Calculated properties

MACE-MPA-0 (machine-learned potential) predicts that the NiSi(110) surface (Pmmn) (film 11.0 angstroms in thickness) (remark: doubtful) has a surface energy of 1.17 J/m2.